amorphous Al23.5La9.8Mg9.4O53.3N4
functional: r2SCAN+rVV10
remark: a learned potential made the glass
electronic dielectric constant εel: 3.30
εs: 13.6

amorphous Si3N4
functional: r2SCAN+rVV10
remark: a learned potential made the glass
electronic dielectric constant εel: 4.16
εs: 8.64

amorphous GeSbTe (atomic ratio Ge:Sb:Te = 14:33:53)
functional: r2SCAN+rVV10
remark: a learned potential made the glass
electronic dielectric constant εel: 21.3
εs: 44.3

amorphous Si36.2Ca4.5O24.3N35
functional: r2SCAN+rVV10
remark: a learned potential made the glass
electronic dielectric constant εel: 3.38
εs: 8.18

amorphous Ta23.3La5.9Zn1.9O68.9
functional: r2SCAN+rVV10
remark: a learned potential made the glass
electronic dielectric constant εel: 4.16
εs: 19.6

amorphous Si31.6Al10.5O15.6N42.2
functional: r2SCAN+rVV10
remark: a learned potential made the glass
electronic dielectric constant εel: 3.66
εs: 8.46

amorphous Sn17.5Hf8.4Si3.9W2.6O67.5
functional: r2SCAN+rVV10
remark: a learned potential made the glass
electronic dielectric constant εel: 3.95
εs: 13.9

amorphous Si23.1La6.5Ti4.8O65.6
functional: r2SCAN+rVV10
remark: a learned potential made the glass
electronic dielectric constant εel: 2.81
εs: 8.58

amorphous Si65La35 oxynitride with 43% N
functional: r2SCAN+rVV10
remark: a learned potential made the glass
electronic dielectric constant εel: 3.82
εs: 15.2

amorphous SiN:H (42 at.% Si, 35 at.% N and 23 at.% H, 2.465 g/cc)
functional: r2SCAN+rVV10
remark: a learned potential made the glass
electronic dielectric constant εel: 5.39
εs: 8.81

amorphous Si56Al44 oxynitride with 9% N
functional: r2SCAN+rVV10
remark: a learned potential made the glass
electronic dielectric constant εel: 2.57
εs: 5.95

amorphous Hf57La43 oxynitride with 39% N
functional: r2SCAN+rVV10
remark: a learned potential made the glass
electronic dielectric constant εel: 5.47
εs: 25.7

amorphous Si21.8Al8.9Ba6.3O63.1
functional: r2SCAN+rVV10
remark: a learned potential made the glass
electronic dielectric constant εel: 2.46
εs: 7.36

amorphous Si61Y39 oxynitride with 14% N
functional: r2SCAN+rVV10
remark: a learned potential made the glass
electronic dielectric constant εel: 3.16
εs: 9.98

amorphous Zn77Ge13Si10 oxide
functional: r2SCAN+rVV10
remark: a learned potential made the glass
electronic dielectric constant εel: 3.68
εs: 11.5

amorphous Hf89Al11 oxynitride with 7% N
functional: r2SCAN+rVV10
remark: a learned potential made the glass
electronic dielectric constant εel: 4.50
εs: 20.6